Calculated properties

We ran r2SCAN meta-GGA on Cu₂MnSnSe₃S [#8] and found that its K_0 is 63 GPa.
We ran r2SCAN meta-GGA on TiV₂Fe₃ [#123] and found that its K_0 is 116 GPa.
When Ti₃Ir₂Sn₃ [#189] is calculated with r2SCAN meta-GGA, the K_0 is 149 GPa.
We ran r2SCAN meta-GGA on cesium hexafluorostannate [#164] and found that its K_0 is 25 GPa.
When Mn3CrO6 [P1] is calculated with r2SCAN+U, the K_0 is 191 GPa.
When MnV2Se2S2 [C2/m] is calculated with r2SCAN meta-GGA, the K_0 is 72 GPa.
We ran r2SCAN meta-GGA on Sc₂Ir₂Ga₃Ge [#8] and found that its K_0 is 135 GPa.
When Sc₃Ru₃SiAs₂ [#189] is calculated with r2SCAN meta-GGA, the K_0 is 168 GPa.
We ran r2SCAN+rVV10 on C₁₆H₂₀N₈O₈Zn [#2] and found that its K_0 is 20 GPa.
When Ca₃SnSi₂O₉ [#14] is calculated with r2SCAN meta-GGA, the K_0 is 119 GPa.
We ran r2SCAN meta-GGA on Sc₂IrPt₃Ge₄ [#115] and found that its K_0 is 159 GPa.
When VMoNi4 [C2/m] is calculated with r2SCAN meta-GGA, the K_0 is 246 GPa.